First-principles data

r2SCAN+rVV10 gives initially bare GaAs(110), after adsorbing 8.9 H per nm² (1.35 nm² cell) (remark: from a provisional projection) a mean ICOHP of the intact As–Ga back bonds before modification, for surface As bonded to 1 H of the added atoms of -5.25 eV and a post-modification mean ICOHP of surviving back bonds to Ga at surface As bonded to 1 added H of -4.97 eV.